Computed values

Compound, Space group, Functional, Remark, Result, experiment
HfTiW2O10, #25, DFT (LDA), doubtful: the gap is so narrow that the bands may be crossed or inverted, calculated band gap 0.10 eV, -
TaNbO5, #6, DFT (r2SCAN), doubtful: it includes the strain energy of another functional's geometry, formation energy -3.01 eV per atom, -
niobium mononitride, #109, hybrid DFT (HSE06), -, calculated band gap 0.90 eV, "NbN (phase not stated): band gap 0 eV (a metal, no gap)"
Pb4SnSe5, #139, RPBE, -, calculated band gap 0.21 eV, -